{"formula": "LaMgCuAg", "sg": "F-43m", "xc": "r2SCAN meta-GGA", "nearest neighbours (La–Ag) [Å]": 3.06, "nearest neighbours (La–Cu) [Å]": 3.06, "nearest neighbours (Mg–Cu) [Å]": 3.06}
{"formula": "La2HfZrPt2", "sg": "Ibam, #72", "xc": "r2SCAN meta-GGA", "nearest neighbours (Hf–Pt) [Å]": 2.69, "nearest neighbours (Zr–Pt) [Å]": 2.72, "nearest neighbours (La–Pt) [Å]": 2.95}
{"formula": "AmPN3", "sg": "C222_1, #20", "xc": "r2SCAN meta-GGA", "nearest neighbours (P–N) [Å]": 1.61, "nearest neighbours (Am–N) [Å]": 2.19}
{"formula": "Rb3Cd2Cl2F5", "sg": "I4/mmm, #139", "xc": "r2SCAN meta-GGA", "nearest neighbours (Cd–F) [Å]": 2.19, "nearest neighbours (Cd–Cl) [Å]": 2.56, "nearest neighbours (Rb–F) [Å]": 3.03}